r2SCAN gives Sr2Ag2In in C2/c, monoclinic an elastic constant C44 of 16.8 GPa, an elastic constant C55 of 21.8 GPa, an elastic constant C66 of 14.2 GPa, an elastic constant C15 of -4.7 GPa, an elastic constant C25 of 0.3 GPa and an elastic constant C35 of -2.8 GPa.

r2SCAN gives Zr7Te in Fm-3m an elastic constant C11 of 119 GPa, an elastic constant C12 of 84.3 GPa and an elastic constant C44 of 57.5 GPa.

r2SCAN gives Tm4(Te4O10)(SO4)4 in P-1, triclinic an elastic constant C44 of 17.1 GPa, an elastic constant C55 of 23.7 GPa, an elastic constant C66 of 38.0 GPa, an elastic constant C14 of -4.1 GPa, an elastic constant C15 of -1.2 GPa and an elastic constant C16 of 15.0 GPa.

r2SCAN predicts that LiPdGaO4 in Imma, orthorhombic has an elastic constant C11 of 231 GPa, an elastic constant C12 of 64.4 GPa, an elastic constant C13 of 91.4 GPa, an elastic constant C22 of 249 GPa, an elastic constant C23 of 101 GPa and an elastic constant C33 of 205 GPa.

r²SCAN+U gives MgGe4V2O12 in P1, triclinic an elastic constant C45 of -15.4 GPa, an elastic constant C46 of -22.7 GPa and an elastic constant C56 of -8.6 GPa.

r2SCAN gives NiPdB in Fdd2, orthorhombic an elastic constant C11 of 329 GPa, an elastic constant C12 of 163 GPa, an elastic constant C13 of 210 GPa, an elastic constant C22 of 305 GPa, an elastic constant C23 of 123 GPa and an elastic constant C33 of 316 GPa.

r²SCAN+rVV10 predicts that Bi2AsTe in R-3m has an elastic constant C11 of 90.0 GPa, an elastic constant C12 of 55.7 GPa, an elastic constant C13 of 50.4 GPa, an elastic constant C33 of 70.4 GPa, an elastic constant C44 of 37.2 GPa and an elastic constant C14 of 23.3 GPa.

r²SCAN+U gives Fe2WO6 in Pnnm, orthorhombic an elastic constant C44 of 85.8 GPa, an elastic constant C55 of 65.4 GPa and an elastic constant C66 of 62.2 GPa.

r2SCAN gives CeRu4P12 in Im-3 an elastic constant C11 of 332 GPa, an elastic constant C12 of 95.3 GPa and an elastic constant C44 of 120 GPa.

r2SCAN gives Sr2NiCuSn4 in Amm2 an elastic constant C11 of 113 GPa, an elastic constant C12 of 31.0 GPa, an elastic constant C13 of 50.1 GPa, an elastic constant C22 of 80.8 GPa, an elastic constant C23 of 40.9 GPa and an elastic constant C33 of 106 GPa.

r²SCAN+rVV10 gives BaYAgTe3 in Cmcm, orthorhombic an elastic constant C11 of 80.1 GPa, an elastic constant C12 of 30.4 GPa, an elastic constant C13 of 20.0 GPa, an elastic constant C22 of 58.5 GPa, an elastic constant C23 of 24.6 GPa and an elastic constant C33 of 78.6 GPa.

r2SCAN gives TlZnAsO4 in P21 an elastic constant C44 of 20.7 GPa, an elastic constant C55 of 18.5 GPa, an elastic constant C66 of 14.4 GPa, an elastic constant C15 of -3.1 GPa, an elastic constant C25 of 2.5 GPa and an elastic constant C35 of -2.0 GPa.

r2SCAN gives Mg3AuZn2 in Cmmm an elastic constant C11 of 125 GPa, an elastic constant C12 of 13.0 GPa, an elastic constant C13 of 66.3 GPa, an elastic constant C22 of 120 GPa, an elastic constant C23 of 63.0 GPa and an elastic constant C33 of 77.7 GPa.

r²SCAN+rVV10 gives Rb2CoS2 in Ibam an elastic constant C11 of 43.4 GPa, an elastic constant C12 of 20.2 GPa, an elastic constant C13 of 18.1 GPa, an elastic constant C22 of 53.5 GPa, an elastic constant C23 of 11.5 GPa and an elastic constant C33 of 65.2 GPa.

r²SCAN+rVV10 gives RuBi4I2 in I4/m, tetragonal an elastic constant C11 of 23.5 GPa, an elastic constant C12 of 15.8 GPa, an elastic constant C13 of 6.1 GPa, an elastic constant C33 of 74.3 GPa, an elastic constant C44 of 5.2 GPa and an elastic constant C66 of 19.9 GPa.

r2SCAN predicts that BiInIrO6 in P-31c, trigonal has an elastic constant C11 of 238 GPa, an elastic constant C12 of 121 GPa, an elastic constant C13 of 87.0 GPa, an elastic constant C33 of 118 GPa, an elastic constant C44 of 68.3 GPa and an elastic constant C15 of 13.8 GPa.

r2SCAN predicts that Sc2Fe2Al in Immm, orthorhombic has an elastic constant C11 of 157 GPa, an elastic constant C12 of 61.9 GPa, an elastic constant C13 of 52.4 GPa, an elastic constant C22 of 173 GPa, an elastic constant C23 of 46.8 GPa and an elastic constant C33 of 119 GPa.

r2SCAN predicts that Sc2Hf2Ir3 in R-3m, rhombohedral has an elastic constant C11 of 273 GPa, an elastic constant C12 of 118 GPa, an elastic constant C13 of 115 GPa, an elastic constant C33 of 212 GPa, an elastic constant C44 of 83.2 GPa and an elastic constant C14 of 23.3 GPa.

r2SCAN gives Hg(OH)F in P212121 an elastic constant C11 of 69.7 GPa, an elastic constant C12 of 34.2 GPa, an elastic constant C13 of 38.9 GPa, an elastic constant C22 of 47.2 GPa, an elastic constant C23 of 31.3 GPa and an elastic constant C33 of 105 GPa.

r2SCAN gives Ca6MgAl2 in Immm, orthorhombic an elastic constant C11 of 37.5 GPa, an elastic constant C12 of 22.4 GPa, an elastic constant C13 of 14.1 GPa, an elastic constant C22 of 40.8 GPa, an elastic constant C23 of 17.8 GPa and an elastic constant C33 of 46.3 GPa.

r²SCAN+U predicts that CaTi11O20 in P-1 has an elastic constant C44 of 74.5 GPa, an elastic constant C55 of 87.4 GPa, an elastic constant C66 of 71.7 GPa, an elastic constant C14 of -0.9 GPa, an elastic constant C15 of -9.8 GPa and an elastic constant C16 of -5.3 GPa.

r2SCAN gives Ti5Ga2Si2 in Cmce, orthorhombic (remark: elastically unstable) an elastic constant C11 of 235 GPa, an elastic constant C12 of 69.4 GPa, an elastic constant C13 of 73.9 GPa, an elastic constant C22 of 245 GPa, an elastic constant C23 of 73.4 GPa and an elastic constant C33 of 256 GPa.

r2SCAN gives Na3Mg2RuO6 in C2/m, monoclinic an elastic constant C46 of 5.1 GPa.

r2SCAN gives NiSiTe in Pca21 an elastic constant C44 of 48.3 GPa, an elastic constant C55 of 63.1 GPa and an elastic constant C66 of 43.7 GPa.